DFT results

| Formula | Space group | Case | Method | Remark | Result |
|---|---|---|---|---|---|
| clean Si(100)-p(2×2) buckled-dimer surface after addition of 0.8 HF per nm² | - | recoil ejection of SiF from the surface, 1.18 nm² cell, 0 K, one simulation of a 8.317 eV kick along the outward normal to the whole SiF unit, which is anchored by 3 Si-Si bonds and whose Si sits 1.49 Å below the top atom | r²SCAN molecular dynamics | - | force on the SiF group directed back towards the surface at 103.3 fs 0.72 eV/Å; force on the SiF group directed back towards the surface at 130.3 fs 0.41 eV/Å; force on the SiF group directed back towards the surface at 161.8 fs 0.21 eV/Å |
| an isolated pair of neutral F and Fe atoms | - | lowest electronic state found, spin-unrestricted | scalar-relativistic CCSD(T) | unlike r2SCAN's | net number of unpaired electrons at 0.4 Å 1 |
| rutile TiO2 with 1 C for Ti in 8 formula units | - | stress-free, space group Cm, the ideal rutile cell's axes a ≤ b | DFT (PBEsol) | not checked against measurements; the cell is polar, so this may be a frozen ferroelectric's response; undoped rutile TiO2 comes out much too soft; includes local shifts around the defects | formal-charge ionic polarization 31.5 μC cm⁻² |
| α-alumina | R-3c, #167 | substitutional silicon impurity at the aluminum site (SiAl), charge 0, spin 1/2, about C3 symmetry, nucleus: Al with 6 O at 1.80 to 1.98 Å, 3.7 Å from the atom with the most spin, mean of 3 alike | r²SCAN on HSE06 geometries | this charge is never the stable one | ²⁷Al quadrupolar coupling constant -4.44 MHz; local spin population from Voronoi analysis 0.004 electrons |
| reduced-density amorphous InGaZnO4 (ρ = 5.24 g cm⁻³) | - | O atom (bonded to 3 In and 1 Zn; 3.75 Å from the defect) at interstitial H (charge -1; as a hydroxyl; nearest metals Zn at 2.3 Å, Zn at 2.6 Å, In at 2.9 Å, In at 3.0 Å and In at 3.3 Å) | LAK on r²SCAN geometries | such values missed their lab check; a learned potential made the glass; metals trap two of the electrons, and in HSE06 such forms are almost never as stable as charge +1 | oxygen-17 quadrupolar coupling C_Q 2.48 MHz |
| amorphous HfO2 surface with OH at an areal density of 6.7 nm⁻² | - | C atom (bonded to H, N and 2 C; one of 2 alike) of intact adsorbed SiH3(NiPr2), at a coverage of 0.84/nm² | r²SCAN+rVV10 | one small patch, and a learned potential made the glass | r(C-H) 1.10 angstrom; r(C-N) 1.47 angstrom; internuclear distance of the carbon-carbon bond 1.53 angstrom; height above the topmost non-hydrogen atom of the adsorbate-free surface 0.0 angstrom |
| Be–Y pair (neutral atoms, isolated) | - | pair energy minus the sum of the isolated-atom energies, lowest state found | scalar-relativistic CCSD(T) | not checked against measurements | pair potential V(r) at r = 0.1 Å 10732.4 eV; pair potential V(r) at r = 0.125 Å 7412.4 eV; pair potential V(r) at r = 0.15 Å 5355.6 eV; pair potential V(r) at r = 0.2 Å 3101.8 eV; pair potential V(r) at r = 0.25 Å 2003.9 eV; pair potential V(r) at r = 0.3 Å 1386.4 eV |
| the reaction CH3CH2OH* → CH2CH2OH* + H* on Rh(111) precovered with 9.9 CO per nm² | - | 1.01 nm² cell | optB88-vdW//rev-vdW-DF2 | not checked against measurements | reaction energy for separately adsorbed reactants and products 0.69 eV |